DFT results

## (110) B2 ScRh surface in Pm-3m, #221
DFT-r2SCAN results
WF: 4.0 eV

## (201) orthorhombic Ni3Sn2 surface, no spin
DFT-r2SCAN results
WF: 4.7 eV

## (001) HfTi5C3 surface in C2/m, #12
DFT-r2SCAN results
WF: 4.4 eV

## (111) LaMg4Ag2 surface in P4_2/mnm, #136
DFT-r2SCAN results
WF: 3.3 eV